Simulation summary

r²SCAN+rVV10+SOC gives neutral antisite Ru on the Al sublattice (RuAl) in Y3RuAl3Sn2 (space group P31m) (27-atom cell) a DOS near EF (about ±0.4 eV) of 0.410 states/eV per atom.
GGA-PBEsol predicts that a (110)-oriented Mn2FeGe surface (space group F-43m) (4.0 Å film) has a computed VBM–CBM gap of 0.00 eV.